Simulation summary

[r²SCAN+rVV10] Zn₃In₂F₈ in C2/m, monoclinic: highest phonon frequency = 452 cm-1, highest longitudinal phonon frequency at gamma = 452 cm-1, mean phonon frequency = 219 cm-1, Debye temperature of the mean phonon frequency = 420 K, widest phonon gap = 0 cm-1, zero point energy = 40.7 meV/atom
[r²SCAN+U] Ba6Ni7F26 in Immm (remark: has imaginary modes): highest phonon frequency = 513 cm-1
[r²SCAN+U] LiMnPO4 in Pnma: highest phonon frequency = 1161 cm-1, highest longitudinal phonon frequency at gamma = 1161 cm-1, mean phonon frequency = 448 cm-1, Debye temperature of the mean phonon frequency = 859 K, widest phonon gap = 295 cm-1, zero point energy = 83.3 meV/atom
[r²SCAN+U] Ni2FePdO6 in R3 (remark: may be too low, without LO-TO splitting): highest phonon frequency = 604 cm-1
[r²SCAN+U] Rb2NaVOF5 in I4mm: highest phonon frequency = 968 cm-1, highest longitudinal phonon frequency at gamma = 968 cm-1, mean phonon frequency = 249 cm-1, Debye temperature of the mean phonon frequency = 478 K, widest phonon gap = 372 cm-1, zero point energy = 46.4 meV/atom
[DFT-r2SCAN] Rb₂NaHoF₆ in I4/m, tetragonal: highest phonon frequency = 506 cm-1, mean phonon frequency = 188 cm-1, Debye temperature of the mean phonon frequency = 360 K, widest phonon gap = 119 cm-1, zero point energy = 34.9 meV/atom, isochoric specific heat at 298 K = 0.480 J/(g K)
[DFT-r2SCAN] Ba₇Cl₂F₁₂ in P6̄, hexagonal: highest phonon frequency = 355 cm-1, highest longitudinal phonon frequency at gamma = 355 cm-1, mean phonon frequency = 172 cm-1, Debye temperature of the mean phonon frequency = 331 K, widest phonon gap = 11 cm-1, zero point energy = 32.1 meV/atom
[DFT-r2SCAN] MnSn₂ in I4/mcm, tetragonal: highest phonon frequency = 224 cm-1, mean phonon frequency = 116 cm-1, Debye temperature of the mean phonon frequency = 223 K, widest phonon gap = 0 cm-1, zero point energy = 21.6 meV/atom, isochoric specific heat at 298 K = 0.248 J/(g K)
[r²SCAN+rVV10] GaSnON in Pca2₁, orthorhombic: highest phonon frequency = 702 cm-1, highest longitudinal phonon frequency at gamma = 702 cm-1, mean phonon frequency = 342 cm-1, Debye temperature of the mean phonon frequency = 657 K, widest phonon gap = 102 cm-1, zero point energy = 63.7 meV/atom
[r²SCAN+U] NiAl₂GeO₆ in R3, rhombohedral: highest phonon frequency = 790 cm-1, highest longitudinal phonon frequency at gamma = 790 cm-1, mean phonon frequency = 450 cm-1, Debye temperature of the mean phonon frequency = 864 K, widest phonon gap = 12 cm-1, zero point energy = 83.7 meV/atom
[DFT-r2SCAN] LaTaO4 in I41/a: highest phonon frequency = 835 cm-1
[r²SCAN+rVV10] Zn(NO3)2·2H2O in P21/c: highest phonon frequency = 3639 cm-1, highest longitudinal phonon frequency at gamma = 3639 cm-1, mean phonon frequency = 839 cm-1, Debye temperature of the mean phonon frequency = 1610 K, widest phonon gap = 1834 cm-1, zero point energy = 156.1 meV/atom
[DFT-r2SCAN] HfCuGe₂ in P4/nmm, tetragonal: highest phonon frequency = 253 cm-1, mean phonon frequency = 155 cm-1, Debye temperature of the mean phonon frequency = 298 K, widest phonon gap = 0 cm-1, zero point energy = 28.9 meV/atom, isochoric specific heat at 298 K = 0.245 J/(g K)
[r²SCAN+U] NiCr₂GeO₆ in R3, rhombohedral: highest phonon frequency = 715 cm-1, highest longitudinal phonon frequency at gamma = 699 cm-1, mean phonon frequency = 416 cm-1, Debye temperature of the mean phonon frequency = 798 K, widest phonon gap = 19 cm-1, zero point energy = 77.3 meV/atom
[DFT-r2SCAN] SmCrS₃ in Pnma, orthorhombic: highest phonon frequency = 386 cm-1, highest longitudinal phonon frequency at gamma = 385 cm-1, mean phonon frequency = 220 cm-1, Debye temperature of the mean phonon frequency = 422 K, widest phonon gap = 0 cm-1, zero point energy = 40.9 meV/atom
[DFT-r2SCAN] Mo₃S₄ in R3̄, rhombohedral: highest phonon frequency = 407 cm-1, mean phonon frequency = 249 cm-1, Debye temperature of the mean phonon frequency = 477 K, widest phonon gap = 27 cm-1, zero point energy = 46.2 meV/atom, isochoric specific heat at 298 K = 0.367 J/(g K)